Calculated properties

We ran DFT-PBEsol on the neutral Va<sub>W</sub> defect (site 1 of 2) in ordered W<sub>0.75</sub>Mo<sub>0.25</sub>Si<sub>2</sub> (space group P4/mmm, #123) (48-atom supercell, elemental reference states) and found that its E<sub>form</sub> is 3.64 eV.
We ran DFT-PBEsol on the (100) surface of Ag7In3 (space group C2/m) (14.6 Å film) and found that its work function Φ is 4.24 eV.